DFT results

alpha-quartz SiO₂, substitutional C impurity at the Si site next to interstitial K, q = +1 | DFT (r2SCAN) | net Bader charge of one oxygen atom located 3.1 Å from the centre of the defect: -1.62 e | net Bader charge of one oxygen atom located 3.2 Å from the centre of the defect: -1.61 e | net Bader charge of one silicon atom located 3.5 Å from the centre of the defect: 3.24 e | net Bader charge of one silicon atom located 3.6 Å from the centre of the defect: 3.24 e | average net Bader charge of 2 oxygen atoms at a distance of 3.8 Å from the defect centre: -1.62 e | net Bader charge of one silicon atom located 4.5 Å from the centre of the defect: 3.23 e